At the r2SCAN+rVV10 level, SF6/fluorinated β-Ga2O3(010) (F_t 2.9 nm⁻², F_br 8.7 nm⁻²) (associative (non-dissociative) adsorption at 0.73 nm⁻²) (remark: the surface is metastable, as it has a lower form) shows a surface distortion energy of 0.03 eV, an energy cost of distorting the adsorbate from its free geometry to its adsorbed geometry of 0.04 eV, an adsorbate-surface interaction energy relative to the deformed fragments of -0.54 eV and an Ec^nl contribution to E_ads of -0.30 eV.
According to r2SCAN+rVV10, the etch step *RuF3 + *F → RuF4(g) (the Ru is an adatom, and takes F from the terrace) on Ru(0001) with 8.9 F/nm² on the terrace (in-plane supercell area: 1.01 nm2) (remark: the open-shell product is less sure) has a ZPE correction to the reaction energy with products fully separated of -0.02 eV.
At the PBEsol + Boltzmann transport with a constant mean free path level, hcp Zn (space group P63/mmc) (r2SCAN lattice parameters and atomic positions) (remark: the same calculation in r2SCAN missed its lab check) shows a single-band carrier concentration at 295 K from the absolute value of the mean RH of 4.24 ×10²² cm⁻³ and a μH/λ at 295 K (mean free path λ in nm) of 1.60 cm²/Vs.
According to PBEsol on r2SCAN+rVV10 geometries, a freestanding (001)-oriented Hf0.5Zr0.5O2 thin film 6 cation layers thick, cut from the ferroelectric orthorhombic Pca2_1 phase (polar axis c, Hf and Zr in alternate planes, at +3% biaxial strain, bare, faces named by its polarization as cut) (remark: not checked against measurements) has an energy of the corresponding bulk at the same strain with respect to unstrained monoclinic (P21/c) bulk of 138.8 meV per cation.
According to RPBE//rev-vdW-DF2, the reaction MoCp(CO)2(NO)* + O* → Mo(CO)2(NO)* + cyclo[CH(O)CHCHCHCH]* on Mo(321) (remark: only an estimate, as no saddle converged) has a reaction barrier referenced to the separately adsorbed reactants of 5.74 eV.
At the HISS level, an O vacancy near the interface of HfO2/SiO2 on Si0.75Ge0.25(001) strained to Si (0.1 Å into the amorphous SiO2 from interface 1, the upper (001) face of Si0.75Ge0.25 against SiO2) (remark: one site in one model; one charge is only metastable; the same calculation in HSE06 missed its lab check) shows a thermodynamic charge transition level ε(0/-1) referenced to the Si0.75Ge0.25 valence band maximum of 3.16 eV, a thermodynamic charge transition level ε(0/-2) referenced to the Si0.75Ge0.25 valence band maximum of 2.37 eV and a thermodynamic charge transition level ε(-1/-2) referenced to the Si0.75Ge0.25 valence band maximum of 1.58 eV.
At the rev-vdW-DF2//r2SCAN+rVV10 level, tetraisopropoxohafnium adsorbed on a full inhibitor layer of bis(dimethylamino)dimethylsilane (bound by SiMe2(NMe2)2 + H* → SiC4H12N* + C2H7N; 2.1 per nm²) on amorphous SiO2 with 4.1 OH per nm² (1.45 nm² cell) (remark: not checked against measurements; one patch of a glass that a learned potential made; the slab has a lower form) shows a non-dissociative adsorption energy (negative if bound) of -0.91 eV.
At the HSE06 on r2SCAN geometries level, a Zn atom (bonded to 4 O; 3.93 Å from the defect) at an O vacancy holding two H (charge 0; as two H on metals; the missing O was bonded to 4 In; nearest metals In at 2.3 Å, In at 2.6 Å, In at 2.6 Å, In at 2.8 Å and Zn at 3.0 Å) in amorphous In-Zn oxide (In:Zn = 1:2) (remark: such values missed their lab check; a learned potential made the glass) shows a C_Q(⁶⁷Zn) of 23.0 MHz.
At the HSE06 (relaxed in HSE06) level, one F atom replacing one O atom in amorphous In-Ga-Zn oxide (In:Ga:Zn atomic ratio 3:2:1) (Fermi level at the conduction band edge, reference states ½F2 and ½O2, oxygen site with original nearest neighbors Zn (2.01 Å) and In (2.04, 2.10 Å)) (remark: a learned potential made the glass; not checked against measurements; one site in one model) shows an E_f (q = +1) of -1.52 eV and an E_f (q = -1) of -0.21 eV.
At the r2SCAN molecular dynamics level, one impact of a neutral 25 eV Ar atom on Si(100)-(2×1), with one H on each dimer atom (incident along the normal, on a line that passes 1.92 Å from Si 1.2 Å below the top and 0.14 Å from Si 2.5 Å below the top, slab at 0 K, depths below the host's highest atom, negative above it) (remark: one trajectory, not a mean) shows an instantaneous slab kinetic energy (t = 1.2 fs) of 0.00 eV, an instantaneous slab kinetic energy (t = 7.1 fs) of 0.00 eV, an instantaneous slab kinetic energy (t = 13 fs) of 0.01 eV, an instantaneous slab kinetic energy (t = 19 fs) of 0.01 eV, an instantaneous slab kinetic energy (t = 25.1 fs) of 0.06 eV and an instantaneous slab kinetic energy (t = 31.7 fs) of 0.59 eV.
At the LAK with a full core hole on r2SCAN geometries level, an O atom (neighbours Zn at 1.91 Å (which has 4 O), Ga at 1.94 Å (5 O), In at 2.06 Å (5 O)) in underdense amorphous InGaZnO4 of density 5.53 g/cm³ (defect-free, melt-quenched sample 1, broadened by 1 eV, energy scale aligned to the experimental peak of ZnO) (remark: such values missed their lab check; a learned potential made the glass) shows an oxygen K-edge XAS onset (0.25 Mb cross-section threshold) of 531.11 eV, a spectral centroid Ec of the oxygen K-edge absorption in the range 528 to 548 eV of 538.59 eV, a location of the 1st of 5 maxima in the O K-edge absorption cross-section of 534.5 eV, an O K-edge absorption peak energy (2nd of 5 peaks) of 538.9 eV, a hν at O K-edge XAS peak 3 of 5 of 541.4 eV and an energy of the 4th of 5 peaks in the oxygen K-edge X-ray absorption spectrum of 544.0 eV.
According to HSE06 + transition-state theory with a kT/h prefactor, a Ge dangling bond (backed by two Si and one Ge) near the interface of SiO2 on relaxed Si0.25Ge0.75(001) (0.9 Å into the Si0.25Ge0.75 from interface 1, total charge +1, reaction: Ge-H + H in a bond of the channel → bare Ge + H2) (remark: one path at one site in one model; this method missed its lab check) has a log10 kf (kf in s⁻¹, ZPE-corrected) at 125 °C of 0.5, a log10 kf (kf in s⁻¹, ZPE-corrected) at 400 °C of 5.8, a log10 of the ZPE-corrected reverse rate constant in s⁻¹ at 125 °C of 8.4 and a log10 of the ZPE-corrected reverse rate constant in s⁻¹ at 400 °C of 10.5.
According to ωB97X-D3(BJ), gaseous AlH(SH) (name: hydrido(sulfanyl)aluminium) has a ZPVE of 0.416 eV.
According to r2SCAN+rVV10, interstitial N at the coincidence interface of Al-terminated θ-CuAl2(001) with two sheets of graphene (1 solute atom/1.08 nm², supercell matching 3:20 surface cells, rotation θ = 15°, ε(graphene) = 3.5%, -0.4%) (remark: the same calculation in r2SCAN missed its lab check; an idealized interface, with no sites tried inside the graphene; may not be fully relaxed) has a Rice-Wang embrittlement energy per solute atom, signed negative for embrittlers and positive for cohesion enhancers, solute ending up on the CuAl2 fracture surface of -0.14 eV and a ΔW_sep (solute on the CuAl2 fracture surface) of -0.02 J/m².
According to HSE, N on Si's site in beta-Si3N4 (space group P63/m) (net spin 1 μB at charge -4 and 0 μB at charge -5) (remark: one charge is never the lowest (negative U); the same atoms are lower as another defect; an unsure charge correction; such values missed their lab check) has a 0 K emission peak width (FWHM) for capture of a VBM hole by the -5 charge state of 0.44 eV.
At the ωB97M-V//ωB97X-D3(BJ) level, gaseous OsH (name: osmium monohydride) (remark: not checked against measurements) shows an ionization energy without geometry relaxation of 8.34 eV, a first adiabatic ionization energy of 8.34 eV and an EA_vert of 0.74 eV.